First-principles data

Q: What does r2SCAN with HSE06 band edges give for the V_O defect in orthorhombic ordered Mg0.75Zn0.25O [Cmmm] (site 4h at 0.25 0 0.5, in the growth that favours it most) (remark: further charges may be stable)?
A: The defect formation energy E^f for a mid-gap Fermi level is 2.18 eV.

Task: estimate the r2SCAN with HSE06 band edges result for the Mg_Na defect in monoclinic MgNa2Si5O12 [P2/c] (site 2e at 0 0.05 0.25, in the growth that favours it most).
Answer: defect formation energy E^f for a mid-gap Fermi level 0.36 eV